In experiments on SnTe (halite, Fm-3m) at ambient pressure, the melting point is 1080 K (maximum melting point). We ran DFT-r2SCAN on rock-salt tin telluride (Fm-3m, #225) (at 6 GPa) and found that its melting temperature is 1129 K. Measurements on SnPd3 (Pm-3m) find a melting point of 1601 K. When L12 SnPd3 is calculated with DFT-PBEsol, the melting temperature is 1522 K. Experiment gives PbSe (halite, Fm-3m) at ambient pressure a melting point of 1340 K. We ran DFT-r2SCAN on clausthalite (lead selenide) (at 1 GPa) and found that its melting temperature is 1443 K. In the lab, KF (Fm-3m) shows a melting point of 858 °C (NaCl structure). We ran DFT-r2SCAN on rock-salt potassium fluoride and found that its melting temperature is 1046 K.